DFT results

r2SCAN run on L12 Ir₃Ti(311) surface, d_slab = 4.6 Å finished: surface energy = 3.2 J/m²
HSE06 run on SnInPd₂Sr(100) surface (P4/nmm), d_slab = 4.7 Å (remark: doubtful: it includes the strain energy of another functional's geometry) finished: surface energy = 0.8 J/m²
PBEsol run on Ru4Ni3 (C2/m), (100) surface, 8.5 Å film finished: surface energy = 3.2 J/m²
PBEsol run on Sc₅Si₂Te₂(110) surface (Cmce), d_slab = 12.9 Å finished: surface energy = 1.4 J/m²
optB86b-vdW run on Au2Ag (I4/mmm), (001) surface, 18.4 Å film (remark: doubtful: it includes the strain energy of another functional's geometry) finished: surface energy = 1.1 J/m²
LDA run on ordered Cd₀.₂₅Zn₀.₇₅S₀.₅Te₀.₅(11-20) surface (P3m1), d_slab = 8.3 Å (remark: doubtful: it includes the strain energy of another functional's geometry) finished: surface energy = 0.4 J/m²
r2SCAN run on SrTaF7 (P21/m), (010) surface, 14.4 Å film finished: surface energy = 0.3 J/m²
r2SCAN run on SnRhSr(100) surface (P4/nmm), d_slab = 9.0 Å finished: surface energy = 0.7 J/m²
PET-OMAD-S (machine-learned potential) run on GaIr₂W(110) surface (P4/mmm), d_slab = 8.0 Å finished: surface energy = 2.6 J/m²
BLYP run on MnV₃(110) surface (Fm-3m), d_slab = 6.1 Å (remark: doubtful: it includes the strain energy of another functional's geometry) finished: surface energy = 2.3 J/m²
r2SCAN run on In2PAs (Pmn21), (100) surface, 6.3 Å film finished: surface energy = 0.7 J/m²
PET-OMat-S (machine-learned potential) run on GaLa₂N₃(001) surface (C2/c), d_slab = 5.9 Å finished: surface energy = 1.2 J/m²
HSE06 run on Mg4In5Ga (P4/mmm), (101) surface, 12.8 Å film (remark: doubtful: it includes the strain energy of another functional's geometry) finished: surface energy = 0.7 J/m²
r²SCAN+SOC run on ordered TlCl₀.₆Br₀.₄(010) surface (C2/m), d_slab = 8.8 Å (remark: doubtful: it includes the strain energy of another functional's geometry) finished: surface energy = 0.1 J/m²
r²SCAN+D3(BJ) run on Zr₃Sr₂O₈(110) surface (C2/m), d_slab = 11.2 Å finished: surface energy = 1.2 J/m²
optB88-vdW run on InGaAsSb (P3m1), (11-20) surface, 8.6 Å film (remark: doubtful: it includes the strain energy of another functional's geometry) finished: surface energy = 0.5 J/m²